Computed values

When a Cl atom (bonded to Al of the surface; one of 2 alike) of reacted Cl2 (split into 2 × Cl (on Al)) on bare Al(111) (coverage 0.91 per nm²) is calculated with r2SCAN on r2SCAN+rVV10 geometries (remark: other products may be lower), the net Bader charge of the chlorine atom in the ground state is -0.82 e, the atoms-in-molecules (AIM) charge on Cl with the core vacancy present and its charge counted is -0.10 e and the ΔN_Bader of the adsorbate (core-hole state minus ground state, overestimates charge transfer) is 0.30. When a Cl atom (bonded to Si of the surface; one of 2 alike) of reacted WCl5 (split into Cl3W (on Si) and 2 × Cl (on Si)) on p(2×2) asymmetric-dimer reconstruction of clean Si(100) (coverage 0.85 per nm²) is calculated with r2SCAN on r2SCAN+rVV10 geometries (remark: other products may be lower), the net Bader charge of the chlorine atom in the ground state is -0.76 e, the atoms-in-molecules (AIM) charge on Cl with the core vacancy present and its charge counted is -0.02 e, the ΔN_Bader of the adsorbate (core-hole state minus ground state, overestimates charge transfer) is 0.15 and the spread of initial-state Cl 2p3/2 binding-energy shifts over like sites (maximum minus minimum) is 0.08 eV. We ran r2SCAN on r2SCAN+rVV10 geometries on a Cl atom (bonded to Ge, and to Ti of the surface; one of 4 alike) of intact adsorbed GeCl4 on clean TiN(100) surface (coverage 0.86 per nm²) (remark: partly dissociated, with a bond stretched by over 18%) and found that its net Bader charge of the chlorine atom in the ground state is -0.65 e, its atoms-in-molecules (AIM) charge on Cl with the core vacancy present and its charge counted is -0.03 e and its ΔN_Bader of the adsorbate (core-hole state minus ground state, overestimates charge transfer) is 0.51. When a Cl atom (bonded to Hf of the surface) of reacted SiH3Cl (split into SiH3 (on O) and Cl (on Hf)) on amorphous HfO2 with 6.7 OH groups/nm² (coverage 0.84 per nm²) is calculated with r2SCAN on r2SCAN+rVV10 geometries (remark: one small patch, and a learned potential made the glass; other products may be lower), the net Bader charge of the chlorine atom in the ground state is -0.72 e, the atoms-in-molecules (AIM) charge on Cl with the core vacancy present and its charge counted is 0.04 e and the ΔN_Bader of the adsorbate (core-hole state minus ground state, overestimates charge transfer) is 0.20. We ran r2SCAN on r2SCAN+rVV10 geometries on a Cl atom (bonded to C; one of 2 alike) of intact adsorbed CCl4 on adsorbate-free Cu (111) facet (coverage 1.14 per nm²) (remark: at best metastable, as a reacted form is lower; a charge-transfer final state, so the main line may lie higher) and found that its atoms-in-molecules (AIM) charge on Cl with the core vacancy present and its charge counted is 0.16 e and its ΔN_Bader of the adsorbate (core-hole state minus ground state, overestimates charge transfer) is 0.97. We ran r2SCAN on r2SCAN+rVV10 geometries on a Cl atom (bonded to Cl, and to Al of the surface) of intact adsorbed Cl2 on amorphous Al2O3 with a surface fluorine density of 7.2 nm⁻² (coverage 0.90 per nm²) (remark: one small patch, and a learned potential made the glass; the surface is metastable, as it has a lower form; less sure, as electrons probably drifted into a level that the hole pulls down) and found that its atoms-in-molecules (AIM) charge on Cl with the core vacancy present and its charge counted is 0.35 e and its ΔN_Bader of the adsorbate (core-hole state minus ground state, overestimates charge transfer) is 0.32. We ran r²SCAN on Cl bound to the Ru vacancy in RuO2 (P42/mnm, No. 136) (Cl next to 1 O) (remark: run without spin, though r2SCAN would give the crystal moments) and found that its net Bader charge of chlorine is 0.54 e and its Cl Bader volume is 14.2 Å^3. We ran r2SCAN on r2SCAN+rVV10 geometries on a Cl atom (bonded to Zn of the surface; accepting 2 H bonds from S) of reacted HCl (split into Cl (on Zn) and H (on S)) on sphalerite-type ZnS(110) with one H2S for each top-layer Zn, one third of them dissociated into SH and H (coverage 0.82 per nm²) (remark: the surface is metastable, as it has a lower form; other products may be lower) and found that its net Bader charge of the chlorine atom in the ground state is -0.67 e, its atoms-in-molecules (AIM) charge on Cl with the core vacancy present and its charge counted is 0.03 e and its ΔN_Bader of the adsorbate (core-hole state minus ground state, overestimates charge transfer) is 0.31. We ran r2SCAN on r2SCAN+rVV10 geometries on a Cl atom (in Cl2MoO; bonded to Mo, and to Ir of the surface) of the adsorbed product of the step MoO2Cl2 → MoOCl2* + O* on adsorbate-free Ir (111) facet (coverage 0.98 per nm²) (remark: the product may have lower forms) and found that its net Bader charge of the chlorine atom in the ground state is -0.42 e, its atoms-in-molecules (AIM) charge on Cl with the core vacancy present and its charge counted is 0.01 e and its ΔN_Bader of the adsorbate (core-hole state minus ground state, overestimates charge transfer) is 0.74. When a Cl atom (in Cl2Zr; bonded to Zr, and to Ga of the surface) of the adsorbed product of the step O-H* + O-ZrCl3* → (O)2ZrCl2* + HCl (earlier: ZrCl4 binds at O-H and loses Cl as HCl) on amorphous InGaZnO4 with 6.9 OH groups/nm² (coverage 0.86 per nm²) is calculated with r2SCAN on r2SCAN+rVV10 geometries (remark: one small patch, and a learned potential made the glass; the surface is metastable, as it has a lower form; the product may have lower forms), the net Bader charge of the chlorine atom in the ground state is -0.71 e, the atoms-in-molecules (AIM) charge on Cl with the core vacancy present and its charge counted is 0.02 e and the ΔN_Bader of the adsorbate (core-hole state minus ground state, overestimates charge transfer) is 0.26. When a Cl atom (bonded to Hf; accepting an H bond from O) of intact adsorbed HfCl4 on hydroxylated hexagonal La2O3(0001), with 10.0 OH per nm² (coverage 0.83 per nm²) is calculated with r2SCAN on r2SCAN+rVV10 geometries (remark: one of several forms of this termination; the surface is metastable, as it has a lower form; a bond of the surface opens), the net Bader charge of the chlorine atom in the ground state is -0.69 e. When a Cl atom (in a molecule with no bond to the surface; bonded to W; one of 6 alike) of intact adsorbed WCl6 on amorphous SiO2 with 4.1 OH per nm² (coverage 0.69 per nm²) is calculated with r2SCAN on r2SCAN+rVV10 geometries (remark: one small patch, and a learned potential made the glass; the surface is metastable, as it has a lower form; less sure, as electrons probably drifted into a level that the hole pulls down), the atoms-in-molecules (AIM) charge on Cl with the core vacancy present and its charge counted is 0.10 e and the ΔN_Bader of the adsorbate (core-hole state minus ground state, overestimates charge transfer) is 0.08.